Calculated properties

formula & symmetry & system & functional & c-axis lattice thermal conductivity at 300 K from the Boltzmann transport equation with r2SCAN [W/mK] \\
\hline
CdBeSe2 & I-42d & temperature: 300 & r2SCAN+rVV10 & 6.32 \\